Simulation summary

crystal, symmetry, system, functional, remark, result
orthorhombic Pb₈S₅Se₃, Pmm2, "neutral V_Se center (site 1 of 3), 32-atom host supercell", r²SCAN, -, mean outward shift of the defect site's first shell of neighbours -0.112 Å; largest shift of a host atom 0.124 Å
Li2TlAlSe4, I-4, "neutral Li vacancy (site 2 of 2), 32-atom cell", r²SCAN, -, mean outward shift of the defect site's first shell of neighbours -0.055 Å; largest shift of a host atom 0.078 Å
monoclinic VNi₂Te₃, P2₁/m, "neutral Te_Ni center (8-fold site), 24-atom host supercell", rVV10, -, mean outward shift of the defect site's first shell of neighbours 0.207 Å; largest shift of a host atom 0.723 Å
monoclinic Zr₃W₃N₄, C2, "neutral V_N center (site 1 of 2), 30-atom host supercell", r²SCAN, -, mean outward shift of the defect site's first shell of neighbours -0.008 Å; largest shift of a host atom 0.169 Å
Hf3ZrC3N, Cm, "neutral C vacancy (site 3 of 6), 48-atom cell", r²SCAN, -, mean outward shift of the defect site's first shell of neighbours 0.101 Å; largest shift of a host atom 0.120 Å
orthorhombic InAl₃AsSb₃, Amm2, "neutral As_In center, 32-atom host supercell", r²SCAN, -, mean outward shift of the defect site's first shell of neighbours -0.008 Å; largest shift of a host atom 0.059 Å
hexagonal MgCu₆Al, P-6m2, "neutral V_Cu center (site 2 of 2), 24-atom host supercell", r²SCAN, -, mean outward shift of the defect site's first shell of neighbours -0.018 Å; largest shift of a host atom 0.277 Å
Fe4Co3PtNi2, Amm2, "neutral Pt vacancy, 50-atom cell", GGA-PBEsol, -, mean outward shift of the defect site's first shell of neighbours -0.085 Å; largest shift of a host atom 0.144 Å
trigonal In₅AlAs₃Sb₃, P3m1, "neutral In_Sb center (site 2 of 3), 36-atom host supercell", r²SCAN, -, mean outward shift of the defect site's first shell of neighbours -0.013 Å; largest shift of a host atom 0.116 Å
orthorhombic ZnInNO, Pca2₁, "neutral In_Zn center, 32-atom host supercell", r²SCAN, -, mean outward shift of the defect site's first shell of neighbours 0.086 Å; largest shift of a host atom 0.095 Å
rhombohedral CdZn₃Sn₂O₈, R-3m, "neutral Cd_Sn center, 28-atom host supercell", r²SCAN, -, mean outward shift of the defect site's first shell of neighbours 0.162 Å; largest shift of a host atom 0.278 Å
orthorhombic IrAsTe, Pmn2₁, "neutral V_As center, 24-atom host supercell", r²SCAN, -, mean outward shift of the defect site's first shell of neighbours 0.021 Å; largest shift of a host atom 0.263 Å
monoclinic Si₈CGe₇, Cm, "neutral Ge_Si center (site 3 of 6), 32-atom host supercell", r²SCAN, -, mean outward shift of the defect site's first shell of neighbours 0.034 Å; largest shift of a host atom 0.046 Å
tetragonal CaPt₂Ga₂, P4/nmm, "neutral Ga_Ca center, 30-atom host supercell", r²SCAN, -, mean outward shift of the defect site's first shell of neighbours -0.007 Å; largest shift of a host atom 0.268 Å
orthorhombic Si₃CGe₂, C222₁, "neutral V_Si center (next to 1 C), 24-atom host supercell", r²SCAN, doubtful: the result may have an error that comes from the set-up or the analysis, mean outward shift of the defect site's first shell of neighbours 0.350 Å
tetragonal Ba₂AgIn₃Sn₄, P-4m2, "neutral V_In center (4-fold site), 30-atom host supercell", r²SCAN, -, mean outward shift of the defect site's first shell of neighbours -0.125 Å; largest shift of a host atom 0.137 Å
MgBeZn2Te4, P3m1, "neutral Te vacancy (next to 3 Mg and 1 Zn), 32-atom cell", r²SCAN, -, mean outward shift of the defect site's first shell of neighbours -0.231 Å; largest shift of a host atom 0.514 Å
K2NbCl6, P4/mnc, "neutral Cl vacancy (1-fold site), 36-atom cell", r²SCAN, -, mean outward shift of the defect site's first shell of neighbours 0.069 Å; largest shift of a host atom 2.655 Å
hexagonal MgCdZnO₃, P6₃mc, "neutral V_Cd center, 48-atom host supercell", r²SCAN, -, mean outward shift of the defect site's first shell of neighbours 0.097 Å; largest shift of a host atom 0.294 Å
Nb4Pd5, I4/mmm, "neutral Pd vacancy (next to 6 Nb and 6 Pd), 27-atom cell", r²SCAN, -, mean outward shift of the defect site's first shell of neighbours -0.031 Å; largest shift of a host atom 0.086 Å
cubic Ti₃Ga₂N, P4₁32, "neutral V_N center, 24-atom host supercell", r²SCAN, -, mean outward shift of the defect site's first shell of neighbours 0.048 Å; largest shift of a host atom 0.052 Å
cubic La₄Rh₃, I-43d, "neutral V_Rh center, 28-atom host supercell", r²SCAN, -, mean outward shift of the defect site's first shell of neighbours 0.021 Å; largest shift of a host atom 0.127 Å
tetragonal Ti₄CuAl, P4/mmm, "neutral V_Ti center (next to 4 Al and 8 Ti), 24-atom host supercell", r²SCAN, -, mean outward shift of the defect site's first shell of neighbours -0.043 Å; largest shift of a host atom 0.101 Å
cubic Ca₃LaAu₄, Im-3m, "neutral V_Au center, 32-atom host supercell", r²SCAN, -, mean outward shift of the defect site's first shell of neighbours 0.022 Å; largest shift of a host atom 0.049 Å